DFT results

formula & symmetry & theory & volume [Å3/atom] \\
\hline
KSbS2 & C2/c & PET-OMAD-S (machine-learned potential) & 28.6 \\